Simulation summary

SiHCl3 on the bare ruthenium (0001) surface, non-dissociative adsorption, θ = 0.99 nm⁻²
functional: vdW-DF2
remark: the same calculation in r2SCAN+rVV10 missed its lab check; at best metastable, as a reacted form is lower in r2SCAN+rVV10
adsorption energy (negative if bound): -0.39 eV

amorphous Si3N4 surface with 4.3 NH2 nm⁻² and 4.3 NH nm⁻², 1,3-dimethylimidazol-2-ylidene adsorbed, supercell area of 1.16 nm²
functional: transition-state theory on optB88-vdW//r2SCAN+rVV10
remark: not checked against measurements; one patch of a glass that a learned potential made; the slab has a lower form
Arrhenius activation energy of molecular desorption at 250 °C: 0.96 eV
log10 of the first-order rate constant for molecular desorption in s⁻¹ at 150 °C: 4.9
log10 of the first-order rate constant for molecular desorption in s⁻¹ at 250 °C: 7.1
log10 of the first-order rate constant for molecular desorption in s⁻¹ at 350 °C: 8.6
log10 of the first-order rate constant for molecular desorption in s⁻¹ at 450 °C: 9.6

P21/c HfO2 co-doped with 3.12% La and 3.12% Gd on the cation sublattice, charge-compensated by vacancies on 1.56% of O sites, no applied stress, one SQS realization with cell contents Hf30LaGdO63
functional: HSE06 on r2SCAN+rVV10 geometries
remark: not checked against measurements; 4f levels left out
highest occupied level relative to that of the polar Pca2_1 phase, aligned at the anions: 0.03 eV
conduction band minimum relative to that of the polar Pca21 phase (aligned at the anions): 0.09 eV

gas-phase dissociation GeCl2(NCMe) → GeCl2 + MeCN, NCMe: acetonitrile
functional: PBE0-D3(BJ)//ωB97X-D3(BJ)
remark: not checked against measurements
bond dissociation energy at 0 K: 0.50 eV